1. N interstitial at the Σ3 (111)[1$\bar{1}$0] symmetric tilt grain boundary in CsCl-type NiAl, areal solute density 1/0.57 nm⁻²: DFT (PBEsol) (remark: not checked against measurements) most negative segregation energy from an interstitial site in bulk NiAl (negative if segregation is favoured) -1.16 eV